- iron(III) tantalate (FeTaO4) (P2/c, no. 13): r2SCAN+U average spin moment per Fe atom including induced moments 5 Bohr magnetons
- NaPdZr2F11 (C2/m): DFT-r2SCAN average spin moment per Pd atom including induced moments 2 Bohr magnetons